crystal & space group & method & result \\
\hline
Ag1 F6 K2 Mn1 & Fm$\bar{3}$m & DFT (LDA) & mean density of states in a window of roughly ±0.2 eV centred on E$_F$ 0.186 states/eV per atom; DOS spin polarization near E$_F$ 100 %; largest local magnetic moment (spin contribution) 3.970 μ_B \\
C2 Nb1 Zr1 & P4/mmm & revTPSS & mean density of states in a window of roughly ±0.2 eV centred on E$_F$ 0.310 states/eV per atom; Fermi velocity averaged over the Fermi surface 6.748 10⁵ m/s \\